Crystal	Symmetry	Method	Formation energy per atom [eV/atom]
RuPt2Ag	P4/mmm	PET-OMAD-S (machine-learned potential)	0.04